Computed values

According to MACE-MPA-0 (machine-learned potential), a (110) slab of InRbS2 (space group I-42d) (t_film = 10.4 Å) has a surface energy of 0.30 J m⁻².
According to MACE-MPA-0 (machine-learned potential), a (110) slab of rock-salt LuS (space group Fm-3m) (t_film = 11.3 Å) has a surface energy of 0.86 J m⁻².
According to r²SCAN, the (001) surface of W2MoSi6 (space group C222) (6.6 Å film) (remark: doubtful: it includes the strain energy of another functional's geometry) has a surface energy of 2.21 J m⁻².
According to PBE+rVV10L, the (10-10) surface of wurtzite ZnO (space group P63mc) (5.6 Å film) (remark: doubtful: it includes the strain energy of another functional's geometry) has a surface energy of 1.04 J m⁻².